Simulation summary

PBEsol gives Mg3F2Br4 (space group I4/mmm) (-1.2% isotropic strain within the (001) plane) an electron effective mass m* of 0.39 m₀.
r2SCAN+rVV10 predicts that SrBaZr2O6 (space group Fm-3m) (remark: doubtful: it includes the strain energy of another functional's geometry) has a configurational energy (Amm2 ordering taken as zero) of 3.351 meV atom⁻¹.